First-principles data

Calculations on a neutral Si vacancy in Si in R-3m (under +1% of biaxial strain in the (111) plane, 32-atom cell) with HSE06 (remark: doubtful) yield a total spin moment per cell of 0.500 Bohr magnetons and a largest local magnetic moment (spin contribution) of 0.095 Bohr magnetons.